DFT results

compound & symmetry & case & theory & remark & E$_{vac}$ − E$_F$ [eV] \\
\hline
SrRu2O6 & P-31m & (10-11) surface, 13.5 Å film & HSE & - & 5.14 \\
trigonal Rh$_2$Pd(0001) surface & P$\bar{3}$m1 & t$_{film}$ = 13.2 Å & WC & - & 5.40 \\
hexagonal Mg$_4$IrPtIn$_2$(11$\bar{2}$0) surface & P$\bar{6}$m2 & t$_{film}$ = 4.6 Å & GGA-PBEsol & - & 3.80 \\
BaGa2Ge2 & P-3m1 & (10-11) surface, 13.4 Å film & r²SCAN & - & 3.40 \\
tetragonal NbNi$_4$Al$_5$(101) surface & P4/mmm & t$_{film}$ = 8.4 Å & GGA-PBEsol & - & 4.46 \\
Sc$_2$Sb$_2$Se$_3$Te$_3$ & - & substitutional Pb on the Sb site (3-fold site) in a sheet, x_Pb = 25% & LAK & doubtful & 5.09 \\
orthorhombic WReSSe$_3$ & Pmn2$_1$ & free-standing 2D crystal, 1 monolayer & DFT-LDA & doubtful: the cells may differ in a second way, such as a distortion that only some of them made, so their differences needn't come from the stated change & 4.53 \\
tetragonal TaNbCrRu(110) surface & P4mm & t$_{film}$ = 8.7 Å & HSE & doubtful: the cells may be in different spin or electronic states, so their differences needn't come from the stated change & 4.60 \\
monoclinic Ni$_3$Si$_4$(001) surface & C2/m & t$_{film}$ = 13.5 Å & MS-PBEl & - & 4.39 \\
D1a WNi$_4$(101) surface & - & t$_{film}$ = 6.0 Å & HISS & - & 4.75 \\
hexagonal BaAuO$_2$(11$\bar{2}$0) surface & P6$_3$/mmc & t$_{film}$ = 6.3 Å & HSE & - & 4.75 \\
tetragonal NbRhPtCu(100) surface & I$\bar{4}$m2 & t$_{film}$ = 5.9 Å & r2SCAN+D3(BJ)+SOC & - & 4.65 \\
tetragonal RhAuIn$_4$(101) surface & P4/mmm & t$_{film}$ = 11.1 Å & HSEsol & - & 4.09 \\
trigonal CaScCu$_2$Ga$_2$(11$\bar{2}$0) surface & P$\bar{3}$m1 & t$_{film}$ = 8.6 Å & vdW-DF & - & 3.56 \\
tetragonal ScNi$_2$Cu$_4$(101) surface & I4/mmm & t$_{film}$ = 11.2 Å & DFT-LDA & - & 4.98 \\
YAuSi & P-62m & (10-10) surface, 6.0 Å film & GGA-PBEsol & - & 3.20 \\